First-principles data

With PBEsol, we obtain for tetragonal intermetallic NbW(110) surface (#129) (thickness t = 11.2 Å) a DOS near E_F (about ±0.2 eV) of 1.286 states/eV per atom.
Calculations on tetragonal intermetallic FePd3(100) surface (#139) (thickness t = 7.7 Å) with HSE06 yield a DOS near E_F (about ±0.2 eV) of 0.301 states/eV per atom, a spin polarization around the Fermi energy of -25.16 % and a largest atomic spin magnetic moment of 3.709 μB.